Crystal  Functional  C-H bond length in the transition state (breaking bond) [Å]  Rigid-slab imaginary frequency at the first-order saddle point, given as a positive number [cm⁻¹]  Bader charge on the adsorbate in the transition state (net) [e]  ZPVE correction to the forward barrier height [eV]
elementary step HCOO* + * → CO2* + H* on Ru(0001)  rev-vdW-DF2  1.45  541  -0.84  -0.18